formula, symmetry, method, remark, result, experiment
CsOsCl6, F-43m, r2SCAN+rVV10, -, largest atomic moment 1.64 μB; magnetisation 0.00 T; lead of parallel spins over the best other order -13 meV per magnetic atom, -
Ti2Pd2Pb, P4/mbm, r²SCAN, -, largest atomic moment 0.39 μB; magnetisation 0.00 T; size of the spin polarisation at Fermi level 0.0 %; lead of parallel spins over the best other order -5 meV per magnetic atom, -
SrEuSe4, P4/nbm, r²SCAN, -, largest atomic moment 6.82 μB; magnetisation 0.50 T; size of the spin polarisation at Fermi level 86 %; lead of parallel spins over the best other order 0.0 meV per magnetic atom, -
PdGeTeO6, P312, HSE06, -, largest atomic moment 1.44 μB; magnetisation 0.00 T; lead of parallel spins over the best other order -25 meV per magnetic atom, -
Mn2FeTaO6, P1, r²SCAN, -, largest atomic moment 4.03 μB; magnetisation 0.53 T; lead of parallel spins over the best other order -141 meV per magnetic atom, -
rubidium nickel trifluoride, P63/mmc, r2SCAN+U, the magnetic order is undecided, largest atomic moment 1.73 μB; magnetisation 0.30 T; lead of parallel spins over the best other order -0.1 meV per magnetic atom, "RbNiF3 (6H hexagonal perovskite, P63/mmc): saturation moment per atom 0.152 μB (4.2 K)"
BiTiOsO6, P312, r²SCAN, -, largest atomic moment 1.33 μB; magnetisation 0.00 T; lead of parallel spins over the best other order -37.5 meV per magnetic atom, -
MnSbF8, P-1, r²SCAN, the magnetic order is undecided, largest atomic moment 3.09 μB; magnetisation 0.35 T; lead of parallel spins over the best other order 0.0 meV per magnetic atom, -
LaHfCo6B4, Pmmm, r²SCAN, the magnetic order is undecided, largest atomic moment 0.64 μB; magnetisation 0.01 T; size of the spin polarisation at Fermi level 22 %, -
MnPd2, Pnma, PBE, -, largest atomic moment 3.89 μB; magnetisation 0.00 T; size of the spin polarisation at Fermi level 0.0 %; lead of parallel spins over the best other order -121 meV per magnetic atom, "ordered moment 4 μB (orthorhombic, powder, for Mn, sample with 32 at% Mn, neutron diffraction)"
manganese trifluoride, P6/m, r2SCAN+U, -, largest atomic moment 3.31 μB; magnetisation 0.75 T; lead of parallel spins over the best other order 13 meV per magnetic atom, "MnF3 (monoclinic, C2/c): ordered moment 4 μB (for Mn, 4.2 K)"
Cr2Fe3NiPt2, Pm, r²SCAN, -, largest atomic moment 3.06 μB; magnetisation 0.27 T; size of the spin polarisation at Fermi level 62 %, -
Mg2Mn2CrO8, C2/m, r2SCAN+U, the magnetic order is undecided, largest atomic moment 2.62 μB; magnetisation 0.67 T; lead of parallel spins over the best other order 1 meV per magnetic atom, -
MnTiF7, Imma, r2SCAN+U, the magnetic order is undecided, largest atomic moment 3.31 μB; magnetisation 0.36 T; lead of parallel spins over the best other order 0.0 meV per magnetic atom, -
RbYbO2, R-3m, r²SCAN, -, largest atomic moment 0.91 μB; magnetisation 0.18 T; lead of parallel spins over the best other order 0.0 meV per magnetic atom, -
2H-lanthanum(II) bromide, -, r2SCAN+rVV10, -, largest atomic moment 0.34 μB; magnetisation 0.00 T; lead of parallel spins over the best other order -1.9 meV per magnetic atom, -
Rb2GaCrCl6, Fm-3m, r2SCAN+U, -, largest atomic moment 2.87 μB; magnetisation 0.00 T; lead of parallel spins over the best other order -19 meV per magnetic atom, -
TlCrI3, C2/c, r²SCAN, -, largest atomic moment 3.68 μB; magnetisation 0.00 T; lead of parallel spins over the best other order -9 meV per magnetic atom, -
HfFeRu4Ge2, I41/amd, r2SCAN+rVV10, -, largest atomic moment 3.25 μB; magnetisation 0.42 T; size of the spin polarisation at Fermi level 76 %; lead of parallel spins over the best other order 75 meV per magnetic atom, -
Ca2Co3Fe2O10, P1, r²SCAN, -, largest atomic moment 3.78 μB; lead of parallel spins over the best other order -6 meV per magnetic atom, -
LiMoF4, P2/m, r2SCAN+U, -, largest atomic moment 1.72 μB; magnetisation 0.00 T; lead of parallel spins over the best other order -2.5 meV per magnetic atom, -
lithium manganese orthosilicate, P1, r2SCAN+U, -, largest atomic moment 4.04 μB; magnetisation 0.00 T; lead of parallel spins over the best other order -51 meV per magnetic atom, -
Ca3Fe2O5Br2, I4/mmm, r2SCAN+U, -, largest atomic moment 3.76 μB; magnetisation 0.00 T; lead of parallel spins over the best other order -319 meV per magnetic atom, -
YMn3Co3P4, P-6m2, PBE, -, largest atomic moment 1.28 μB; magnetisation 0.00 T; size of the spin polarisation at Fermi level 0.0 %; lead of parallel spins over the best other order -9 meV per magnetic atom, -